(11-20)-oriented TiHfAsP surface (P-3m1, No. 164), slab thickness = 7.2 Å; HSE06; computed bandgap energy: 0.00 eV
V<sub>6</sub>PdPtGe<sub>4</sub> (Pm, No. 6); HSE06; computed bandgap energy: 0.00 eV
(100)-oriented AlIn<sub>4</sub>PAs<sub>4</sub> surface (I-4m2, No. 119), slab thickness = 6.3 Å; HISS; computed bandgap energy: 1.16 eV
CaMg3Cu3 (P63/m), (0001) surface, 6.3 Å film; HSE03; computed bandgap energy: 0.00 eV